Within HSE06 hybrid DFT, the (1 0 0) surface plane of NaAg2Cl3 in I4/mmm (9.7 Å film) is found to have a mean nearest-neighbour distance of 2.724 angstrom, a film thickness (nucleus to nucleus) of 8.021 angstrom and a minimum atomic pair distance r_min of 2.648 angstrom. MgTiRhPt in P-42m was studied in AM05 (remark: doubtful), where its electronic density of states near the Fermi level (within about 0.4 eV) equals 0.694 states/eV per atom. The neutral point defect V_W (next to 1 S and 5 Se) in TaW3S3Se5 in Pm (24-atom cell) was studied in r²SCAN-L, where its electronic density of states near the Fermi level (within about 0.4 eV) equals 0.409 states/eV per atom. Within BEEF-vdW, the (101) surface of CoAuSn4 in P4/mmm (14.8 Å film) is found to have a work function Φ of 4.37 eV. Within r2SCAN meta-GGA, the (11-20) surface of MgCdSSe in P3m1 (6.3 Å film) is found to have an electron affinity of 3.49 eV. A neutral Sn vacancy in SnSi3C2Ge2 in C2 (32-atom cell, from the pure elements) was studied in DFT (PBEsol) (remark: doubtful), where its formation energy equals 2.14 eV. Within HSE06 hybrid DFT, MgMnNi2N in P4/mmm is found to have an electronic density of states near the Fermi level (within about 0.4 eV) of 0.194 states/eV per atom, a spin polarization P close to the Fermi level of -44.77 % and a maximum site-projected spin moment of 3.852 μ_B. ordered NpAs0.5P0.5 in P4/mmm was studied in HSE06 hybrid DFT, where its calculated band-gap energy equals 0.00 eV. Within HSE06 hybrid DFT, the (0 0 1) surface plane of W2Pt4Ni3 in C2/m (15.1 Å film) is found to have an electronic density of states near the Fermi level (within about 0.2 eV) of 0.367 states/eV per atom. Within r²SCAN+D3(BJ), SbAsTe3 in C2/m is found to have a calculated band-gap energy of 0.27 eV. Within DFT-LDA, the (0 1 0) surface plane of Ca2HfPbO6 in P21/c (11.6 Å film) is found to have an ionization potential of 6.31 eV. Within DFT-LDA, the (100) surface of SrInP in Pnma (14.8 Å film) is found to have a surface energy per unit area of 0.94 J/m². Within N12, the (1 0 1) surface plane of PtAuSn4 in P4/mmm (15.2 Å film) is found to have a work function Φ of 3.79 eV. Within DFT-LDA, the point defect In_Zn (site 5 of 5) in Mg2Zn5S6Se in R3m (1 in 15) (remark: doubtful: the moment doesn't fit the electron count, so bands are partly filled on this k-mesh) is found to have a calculated maximum bandgap in the neighbourhood of the Fermi energy of 1.080 eV and a calculated gap between the highest occupied and lowest unoccupied levels of 0.000 eV. Within HSE06 hybrid DFT, Ba3Pd7In2 in C2/m is found to have an electronic density of states near the Fermi level (within about 0.4 eV) of 0.343 states/eV per atom. The (010) surface of Pb3SnSSe3 in Cm (10.6 Å film) was studied in HSE12+SOC, where its calculated band-gap energy equals 1.07 eV. The (110) surface of TiVRuSn in F-43m (8.9 Å film) was studied in DFT-LDA, where its work function Φ equals 4.54 eV. Within DFT (PBEsol), Ba2IrCuO6 in I4/m (remark: doubtful) is found to have an electronic density of states near the Fermi level (within about 0.4 eV) of 0.835 states/eV per atom, a maximum site-projected spin moment of 0.000 μ_B and a spin polarization P close to the Fermi level of 22.43 %. A neutral O vacancy in Cd4Al6O12S in I-43m (46-atom cell, from the pure elements) was studied in r2SCAN meta-GGA, where its formation energy equals 5.76 eV. The point defect Cr_W in WPd3Cu2 in P4/mmm (1 in 4) was studied in DFT-LDA (remark: doubtful), where its total spin moment per cell equals 1.296 μ_B. Within HSE06 hybrid DFT, the (010) surface of Sc4CN in C2/m (8.1 Å film) is found to have a calculated band-gap energy of 0.00 eV. Within HSE06 hybrid DFT, the (1 0 0) surface plane of Zr2Si in I4/mmm (5.8 Å film) is found to have an electronic density of states near the Fermi level (within about 0.2 eV) of 0.742 states/eV per atom. Within HSE06 hybrid DFT, the (0 0 1) surface plane of trirutile ZnTa2O6 (9.2 Å film) is found to have a surface energy per unit area of 1.80 J/m². Within HSE12, a neutral Te vacancy in TiTe in I41md (36-atom cell) is found to have a calculated gap between the highest occupied and lowest unoccupied levels of 0.025 eV. Within HSE06 hybrid DFT, the neutral point defect V_Nb (site 2 of 2) in distorted-rutile NbO2 in I41/a (48-atom cell, O-rich) (remark: doubtful: it includes the strain energy of another functional's geometry) is found to have a formation energy of -4.39 eV. The neutral point defect Te_S in InGaSTe in P-6m2 (32-atom cell, from the pure elements) was studied in rVV10, where its formation energy equals 0.44 eV. The neutral point defect V_P in Ti6BP2 in P-62m (27-atom cell, from the pure elements) was studied in DFT (PBEsol), where its formation energy equals 5.09 eV. The point defect Sn_Ga (site 3 of 3) in ordered Ga0.5Al0.5Sb in Pmm2 (1 in 6) was studied in DFT (PBEsol), where its calculated maximum bandgap in the neighbourhood of the Fermi energy equals 0.338 eV and its calculated gap between the highest occupied and lowest unoccupied levels equals 0.000 eV. Within BEEF-vdW, a (110) thin film of SrLa4Ag5 (about 8 Å thick) is found to have a work function Φ of 3.13 eV. A neutral Bi vacancy (site 2 of 2) in Sc4AsBi3 in Cmmm (32-atom cell) was studied in r2SCAN meta-GGA, where its electronic density of states near the Fermi level (within about 0.4 eV) equals 0.280 states/eV per atom. The (100) surface of Ag5Zn2Ga4 in C2/m (9.2 Å film) was studied in HSE06 hybrid DFT, where its calculated band-gap energy equals 0.00 eV. Within DFT-LDA, Sc2InGa4AlAs8 in Pm (remark: doubtful: it includes the strain energy of another functional's geometry) is found to have an enthalpy of mixing ΔH_mix from the Pm end members In3Ga4AlAs8 and Sc3Ga4AlAs8 of 7.641 meV per atom.